Calculated properties

α-quartz SiO$_2$, Se$_{\mathrm{O}}$, M$_{tot}$ = 2 μ_B at q = +2, M$_{tot}$ = 1 μ_B at q = +1, metastable state at q = +2
functional: DD-r2SCAN
remark: the carrier changes its orbital on the way; one vibration describes it poorly; such barriers missed their lab check, and real ones can be far lower
height of the crossing point above the initial-state minimum in the configuration coordinate diagram, hole capture at q = +1: 0.00 eV
Marcus hole-capture barrier, q = +1: 0.02 eV

elementary step Al(CH$_3$)$_2$I* + * → Al(CH$_3$)$_2$* + I* on Mo(110)
functional: r2SCAN+rVV10//rev-vdW-DF2
remark: the same calculation in rev-vdW-DF2 missed its lab check; the path may rise further; only an estimate, as no saddle converged; a reactant or product has no intact minimum
TS energy vs. gas-phase reactant: -0.95 eV

a-Si$_3$N$_4$ with 4.3 NH$_2$/nm² and 4.3 NH/nm², benzotriazole adsorbed, 1.16 nm² surface unit cell, gas-phase pressure of 10 Pa
functional: transition-state theory on r2SCAN+rVV10
remark: not checked against measurements; one patch of a glass that a learned potential made; the slab has a lower form
base-10 logarithm of the equilibrium fractional coverage of the intact adsorbate at 250 °C, without reactions: -3.4

a free-standing (-111) film of 6 cation layers cut from monoclinic (P21/c) HfO2, bare, doped with 1 Mg for Hf and 1 O vacancy per 44 Å² cell, dopants in the outermost cation layer
functional: one-shot HSE06 on r2SCAN+rVV10 orbitals and geometries
remark: not checked against measurements
solution energy (taking up rock-salt MgO and giving off monoclinic HfO2): 0.236 eV per Mg

AlN(0001) with 0.75 ML NH$_2$ + 0.25 ML NH$_3$ on the surface Al atoms, reaction N-H* + MoOF4 → N-MoF4(OH)*, in-plane cell area 1.00 nm²
functional: r2SCAN+rVV10
remark: this method missed its lab check on barriers; a lower path may exist; includes a surface proton's move; other bonds change too; the polar slab has an unscreened field
transition-state energy relative to the adsorbed state: 0.80 eV

a-InGaZnO$_4$ at a low density of 4.75 g/cm³, O atom (neighbours In at 2.12 Å (which has 5 O), In at 2.19 Å (5 O), In at 2.38 Å (5 O)), quenched sample no. 3, free of defects, convolved with a 1 eV broadening function, energies calibrated on the observed peak of ZnO
functional: r2SCAN with half a core hole
remark: such values missed their lab check; a learned potential made the glass
onset energy of the oxygen K-edge NEXAFS spectrum at the 0.25 Mb level: 530.61 eV
O K-edge XAS centroid (528–548 eV): 537.62 eV
position of the 1st of 2 absorption peaks at the O K edge: 532.9 eV
absorption peak position E$_{peak}$ at the O K edge (peak 2 of 2): 537.8 eV

gas-phase dissociative electron attachment e⁻ + Ti(OEt)2 → Ti(OEt) + OEt⁻
functional: r2SCAN-D4//ωB97X-D3(BJ)
remark: not checked against measurements; a ground state's spin is unsure
thermochemical onset at 0 K: 3.31 eV

clean m-HfO$_2$(-111), reaction Hf(HCOO)2* + HCOOH(g) → Hf(HCOO)3* + H* (on O) at a top Hf atom (originally bonded to 6 O), 1.31 nm² slab cell
functional: RPBE//r2SCAN+rVV10
remark: not checked against measurements; a state may be metastable
ligand uptake energy (negative = exothermic): -0.65 eV

gaseous ZrOBr2, name: dibromooxozirconium
functional: ωB97X-D3(BJ)
harmonic vibrational frequency of mode 1 of 6 (ascending order): 27 cm^-1
harmonic vibrational frequency of mode 2 of 6 (ascending order): 72 cm^-1
harmonic vibrational frequency of mode 3 of 6 (ascending order): 176 cm^-1
harmonic vibrational frequency of mode 4 of 6 (ascending order): 250 cm^-1
harmonic vibrational frequency of mode 5 of 6 (ascending order): 348 cm^-1
harmonic vibrational frequency of mode 6 of 6 (ascending order): 1012 cm^-1

amorphous In-Zn oxide (In:Zn = 1:1), Zn atom (bonded to 4 O; 3.44 Å from the defect) at an O vacancy (charge +2; the missing O was bonded to 3 In and 2 Zn; nearest metals In at 2.0 Å, In at 2.4 Å, Zn at 2.5 Å, Zn at 2.7 Å and In at 2.7 Å)
functional: LAK on r2SCAN geometries
remark: such values missed their lab check; a learned potential made the glass; the sign means little, as η is near 1
⁶⁷Zn C_Q: -17.2 MHz

zinc blende Si$_{0.5}$Ge$_{0.5}$, (H$_{\mathrm{i}}$ + B$_{\mathrm{Ge}}$) complex, an ordered alloy, charge -1, spin 1/2, about C3v symmetry, nucleus: Si with 4 Ge at 2.40 Å, 8.09 Å from the atom with the most spin, mean of 3 alike
functional: PBEsol on HSE06 geometries
remark: this charge is never the stable one; probably depends on the cell's size
Voronoi spin population of the atom: 0.010 electrons

amorphous HfO$_2$ with 6.7 OH/nm², methoxo(methyl)bis(methylcyclopentadienyl)hafnium adsorbed on a full inhibitor layer of acetic acid (bound by AcOH + OH* → C2H3O2* + H2O; 6.7 per nm²), in-plane cell area 1.19 nm²
functional: ωB97M-V//r2SCAN+rVV10
remark: not checked against measurements; one patch of a glass that a learned potential made
energy of molecular adsorption, with negative values meaning bound: -1.02 eV

amorphous oxide with a metal composition of In:Ga:Zn = 1:1:2, Ga atom (bonded to 4 O; 2.93 Å from the defect) at an O vacancy (charge +2; the missing O was bonded to 2 Ga and 1 Zn; nearest metals Zn at 1.9 Å, Ga at 2.2 Å, Zn at 2.5 Å, Zn at 2.6 Å and Ga at 2.9 Å)
functional: DFT (r2SCAN)
remark: not checked against measurements; a learned potential made the glass; includes a lasting rearrangement of the glass; without the cell's charged background, about 0.2 eV higher per unit of positive charge; with the core hole its sign may differ
Ga 1s binding energy shift in the initial-state approximation, relative to the Ga mean in the pristine film: -0.40 eV
Ga 1s binding energy shift in the initial-state approximation, relative to the same atom without the defect: 0.09 eV

the gas-phase dissociative electron attachment e⁻ + BS → B + S⁻
functional: r2SCAN-D4//ωB97X-D3(BJ)
remark: not checked against measurements
thermochemical onset at 0 K: 3.98 eV

splitting of a free SiHCl$_3$ molecule into neutral SiHCl$_2$ and Cl fragments
functional: PBE0-D3(BJ)//ωB97X-D3(BJ)
remark: not checked against measurements
0 K bond dissociation energy: 4.61 eV

a parallel bilayer of H-MoTe2 in AbA BcB stacking, under a vertical pressure of 0.5 GPa, sites lettered from the bottom, anions in capitals
functional: r2SCAN+rVV10
remark: not checked against measurements
areal density of electrons transferred from the bottom to the top layer: 1.82 ×10¹² cm⁻²